Simulation summary

* TiWCoCu (space group Pmmm, orthorhombic), ε_[001] = +1%, uniaxial: DFT-PBEsol volume 13.0 Å³/atom
* VSnS2Te2 (space group P3m1): r²SCAN+D3(BJ) calculated band gap 0.00 eV
* Na3AsS4 (sodium tetrathioarsenate) (space group Pmn21, orthorhombic): DFT-r2SCAN formation energy -0.89 eV/atom
* Sc2InN3 (space group Immm, orthorhombic), under biaxial strain of -0.8% in the (010) plane: DFT-r2SCAN calculated smallest direct gap 2.156 eV
* Rh4Bi4Se3S (space group R3), +1.6% uniaxial strain along [11-20], other dimensions held: DFT-r2SCAN energy relative to the unstrained cell 3.153 meV/atom, uniaxial stress, positive in tension 2.943 GPa
* K2Cd2OSe2 (space group C2/m, monoclinic), (010) biaxial strain, ε_∥ = +3%, ε_⊥ = 0: DFT-HSE06 (remark: without LO-TO splitting) highest zone-center phonon frequency 541 cm-1
* MnFeCo2Ni8 (space group Fmm2, orthorhombic): optB88-vdW net magnetic moment 1.13 μB/atom
* BeZn4S4Se (space group R3m): r²SCAN+D4 hole mass (harmonic mean over directions) 0.451 m_e
* O3-sodium cobalt oxide, under biaxial strain of +2% in the (0001) plane: DFT-r2SCAN energy relative to the unstrained cell 8.787 meV/atom, mean in-plane stress, positive in tension 7.558 GPa
* BaCaSb (space group I4/mmm, tetragonal): DFT-r2SCAN calculated band gap 0.00 eV
* Mg4ZnS4Te (space group I-4, tetragonal): SevenNet-l3i5 (machine-learned potential) formation energy -1.16 eV/atom
* Hf2SnS3Se3 (space group R3, rhombohedral): TPSS calculated smallest direct gap 0.985 eV